Formula & Symmetry & System & Theory & Result \\
\hline
Mn$_{2}$Si & P4/nmm & - & DFT (r2SCAN) & volume 13.7 Å³/atom \\
YMnAsTe & Pmmn & - & hybrid DFT (HSE06) & calculated band gap 0.66 eV \\
Cu$_{5}$MnRh$_{6}$O$_{13}$ & P-6m2 & - & r2SCAN+U & net moment per magnetic atom with spins free to turn 0.00 μB \\
BaCrSb & P4/nmm & - & r2SCAN+rVV10 & density 5.73 g/cm³; energy above competing phases 110 meV/atom; cohesive energy 3.63 eV/atom \\
SrTiIrO$_{6}$ & P312 & - & DFT (r2SCAN) & volume 13.8 Å³/atom \\
ordered BaZr$_{0.5}$Ti$_{0.5}$O$_{3}$ & Fm-3m & wavelength: 589 & HSE06 with independent particles, at 589 nm & refractive index at 589 nm, if that lies below the direct gap, on HSE06's bands 2.16; birefringence at 589 nm, if that lies below the direct gap, on HSE06's bands 0.000 \\
Hf3V2O8 & P2/c & - & hybrid DFT (HSE06) & largest atomic moment 2.10 μB; magnetisation 0.00 T; lead of parallel spins over the best other order -300 meV per magnetic atom \\
NaSrSb & P-62m & - & DD-RSH-CAM with spin-orbit coupling & calculated excess of the least direct gap over the band gap by DD-RSH-CAM 0.00 eV \\
ordered CuGa$_{0.5}$Al$_{0.5}$S$_{2}$ & I-42m & - & Slack's formula on r2SCAN's elastic constants & lattice thermal conductivity at 300 K by Slack's formula 5.2 W/(m K) \\
NbV2S & Cmcm & (112) surface & DFT (r2SCAN) & surface energy 1.97 J/m2 \\
Li$_{2}$Mn$_{2}$GaTe$_{5}$ & P1 & - & DFT (r2SCAN) & density 4.52 g/cm³; cohesive energy 3.03 eV/atom; states at Fermi level 0.33 per eV per atom \\
(1 1 2) CuMg$_{2}$GaS$_{4}$ surface & I-4 & - & DFT (r2SCAN) & surface energy 0.72 J/m2 \\